With r2SCAN+rVV10, we obtain for ytterbium(II) bromide (YbBr2) in Pbca a mean Bader charge (Yb) of 1.56 e and a mean Bader charge (Br) of -0.78 e.
With r2SCAN+rVV10, we obtain for Cs8H5F3 in R-3m an electron density of states mass of 0.89 m_e, an effective density of conduction states at 300 K of 2.1e+19 per cm³, a distance to the next conduction band of 0.02 eV, a hole mass of 0.70 m_e, a hole density of states mass of 0.67 m_e and an effective density of valence states at 300 K of 1.4e+19 per cm³.
With r2SCAN+rVV10, we obtain for Sr2BiMnSe5 in Cmc21 a formation energy of -1.3 eV per atom.
Calculations on Mg3NbPd4 in P4/mmm with r2SCAN meta-GGA yield a field gradient Vzz (Nb) of -0.33 ×10²¹ V/m², a field gradient's asymmetry (Nb) of 0.00, a quadrupole coupling size (Nb) of 2.54 MHz and a highest NQR line (Nb) of 0.423 MHz.
Calculations on caledonite (Pb5Cu2(CO3)(SO4)3(OH)6) with r2SCAN+U+rVV10 yield an electrons per atom (filled shells, Pb 6s) of 1.9, a band centre from the valence band top (filled shells, Pb 6s) of -5.23 eV, an electrons per atom (filled shells, Pb 6p) of 0.9, a band centre from the valence band top (filled shells, Pb 6p) of -3.62 eV, an electrons per atom (filled shells, Cu 3d) of 9.2 and a band centre from the valence band top (filled shells, Cu 3d) of -2.96 eV.
Calculations on CaRuGa5 in P4/mmm with r2SCAN meta-GGA yield a nearest neighbours (Ru–Ga) of 2.54 Å, a nearest neighbours (Ga–Ga) of 2.65 Å and a nearest neighbours (Ca–Ga) of 3.00 Å.
Calculations on Ta8W2Ru in C2/m with r2SCAN meta-GGA yield a shear modulus of 78.0 GPa, a Young's modulus of 210 GPa, a Poisson ratio of 0.35, a density of 16.9 g/cm³, a hydrostatic bulk modulus of 233 GPa and a universal anisotropy index of 0.31.
With r2SCAN meta-GGA, we obtain for Fe5Co3 in Immm an interband ε2 (0.5 eV) of 26, an interband ε2 (0.75 eV) of 25, an interband ε2 (1 eV) of 22, an interband ε2 (1.25 eV) of 20, an interband ε2 (1.5 eV) of 20 and an interband ε2 (2 eV) of 18.
With r2SCAN meta-GGA, we obtain for titanium (Ti) in Ibam an elastic constant (C11) of 149 GPa, an elastic constant (C12) of 94.2 GPa, an elastic constant (C13) of 72.2 GPa, an elastic constant (C22) of 159 GPa, an elastic constant (C23) of 82.6 GPa and an elastic constant (C33) of 208 GPa.
With r2SCAN meta-GGA, we obtain for V2RuRh3 in P2/m an elastic constant (C44) of 107 GPa, an elastic constant (C55) of 109 GPa, an elastic constant (C66) of 120 GPa, an elastic constant (C15) of -8.9 GPa, an elastic constant (C25) of 8.1 GPa and an elastic constant (C35) of 6.5 GPa.
With r2SCAN meta-GGA, we obtain for LaCoAg in Pmma an electrons per atom (filled shells, La 5d) of 2.3, a band centre from the Fermi level (filled shells, La 5d) of -2.08 eV, an electrons per atom (filled shells, La 4f) of 0.2, a band centre from the Fermi level (filled shells, La 4f) of -1.64 eV, an electrons per atom (filled shells, Co 3d) of 7.8 and a band centre from the Fermi level (filled shells, Co 3d) of -2.11 eV.
With r2SCAN+rVV10, we obtain for La4BiPTe2 in P2/m a band centre from the Fermi level (filled shells, Bi 6p) of -2.26 eV, an electrons per atom (filled shells, P 3p) of 3.8, a band centre from the Fermi level (filled shells, P 3p) of -2.67 eV, an electrons per atom (filled shells, Te 5s) of 1.6, a band centre from the Fermi level (filled shells, Te 5s) of -11.90 eV and an electrons per atom (filled shells, Te 5p) of 4.4.
With r2SCAN meta-GGA, we obtain for Sr2PdPtAl4 in Amm2 a width of hyperbolic range of 0.00 eV and a mean interband ε2 from 800 to 2500 nm of 32.
With r2SCAN shifted to the HSE06 gap, we obtain for Rb4RuO4 in I4/m a calculated onset above band gap of 0.03 eV, an onset of direct absorption at 10 per μm of 3.17 eV, a direct absorption at 589 nm of 0.00 per μm and an efficiency of an ideal solar cell 0.5 μm thick by direct absorption of 5.0 %.
Calculations on lithium tellurite (Li2TeO3) in C2/c with r2SCAN+rVV10 yield a gap slope with pressure of -130 meV/GPa, a calculated gap slope with log volume of 2.85 eV, a calculated least direct gap slope with log volume of 2.73 eV and a hydrostatic bulk modulus of 21.9 GPa.
With r2SCAN meta-GGA, we obtain for Y7Au2Te2 in Imm2 an elastic constant (C44) of 26.7 GPa, an elastic constant (C55) of 35.3 GPa and an elastic constant (C66) of 47.3 GPa.
Calculations on Ni3SiB in C2/m with r2SCAN meta-GGA yield a mean Bader charge (Ni) of -0.09 e, a mean Bader charge (Si) of 0.51 e and a mean Bader charge (B) of -0.24 e.
Calculations on Y3Pt3Al8 in C2/m with r2SCAN meta-GGA yield a bulk modulus of 115 GPa.
With r2SCAN+U+rVV10, we obtain for RbSrFe2Br8 in P1 an electron density of states mass of 13 m_e, an effective density of conduction states at 300 K of 1.2e+21 per cm³, a distance to the next conduction band of its spin of 0.01 eV, a hole mass of 29 m_e, a hole density of states mass of 12 m_e and an effective density of valence states at 300 K of 9.8e+20 per cm³.
With r2SCAN+rVV10, we obtain for Ba4AsN in P2/m a mean Bader basin volume (Ba) of 45.0 Å³, a mean Bader basin volume (As) of 46.2 Å³ and a mean Bader basin volume (N) of 22.8 Å³.
Calculations on Ba6TeSe3S2 in C2/m with HSE06 hybrid DFT yield a calculated band gap of 2.5 eV.
Calculations on C6H8ClCuN2 in C2/c with r2SCAN+rVV10 yield a distance to the next valence band of 0.00 eV.
With r2SCAN+rVV10, we obtain for C3H15Cl3MnNO3P in P21 a mean Bader charge (N) of -1.13 e, a mean Bader charge (H) of 0.31 e, a mean Bader charge (Mn) of 1.53 e, a mean Bader charge (C) of -0.66 e, a mean Bader charge (P) of 3.22 e and a mean Bader charge (O) of -1.35 e.
Calculations on KRuTeO6 in P312 with r2SCAN meta-GGA yield a hole mass (in the ab plane) of 7.7 m_e.